First-principles data

DFT-PBEsol gives Rb2P5N (Fmmm) a mean atomic volume of 30 Å³/atom. DFT (LDA) predicts that MgY3Ga2 (P4/mmm) has a DOS within ~0.4 eV of EF of 0.708 states/eV per atom. DFT-HSE06 predicts that KAgZn3SO3 (Cm) has a density of 4.683 g/cm3, an avg. NN distance rNN of 2.102 angstrom, a lattice constant a of 11.68 angstrom, a unit cell dimension b of 3.507 angstrom, a cell parameter along the c axis of 9.161 angstrom and a β (conventional cell) of 126.9 °. DFT-r2SCAN gives MgZrTeO6 (P312) (+3% biaxial strain in the (11-20) plane) a strain energy Es of 10.89 meV per atom and a mean biaxial stress (tension positive) of 4.145 GPa. PBE0 predicts that Cs2AgBiCl6 double perovskite (-2.4% biaxial strain in the (001) plane, other dimensions held) has a calculated direct band gap of 4.445 eV. optPBE-vdW gives TaGa (P21/m) a DOS within ~0.4 eV of EF of 0.278 states/eV per atom. DFT-r2SCAN gives V2TaNbC4 (Pmm2) a DOS within ~0.2 eV of EF of 0.455 states/eV per atom. DFT (LDA) gives Ir3Sn2Pb (R32) a mean atomic volume of 19 Å³/atom. DFT (LDA) gives L21 CrCo2Al (+2% biaxial strain in the (001) plane, other dimensions held) a DOS within ~0.2 eV of EF of 1.110 states/eV per atom, a ⟨vF⟩ of 1.146 10⁵ m/s, a spin polarisation near the Fermi level of 97.65 % and a maximum site-projected spin moment of 1.415 Bohr magnetons. LAK gives RhPt2 (P-3m1) a DOS within ~0.2 eV of EF of 1.873 states/eV per atom and a ⟨vF⟩ of 3.416 10⁵ m/s. DFT (LDA) predicts that MgY2SiO6 (R-3) has a bulk elastic modulus of 190 GPa. DFT-PBEsol predicts that Y6C3Se2S (C2/m) (+1% biaxial strain in the (001) plane) has a softest optical mode frequency at q = 0 (negative if unstable) of 120.7 cm-1. DFT-PBEsol predicts that NbNi5 (F-43m) (at 6 GPa) has a mean atomic volume of 11 Å³/atom. DFT-r2SCAN gives Ti3IrRhIn3 (P-6) a mean atomic volume of 18 Å³/atom. DFT-r2SCAN predicts that Ga2BAlN3Sb (Pm) has an average distance from the Sb site to its 2 nearest neighbors of 2.244 angstrom. DFT-HSE06 gives SbAsO4 (I41md) (on the lattice of RuAsO4) a calculated VBM–CBM gap of 1.8 eV.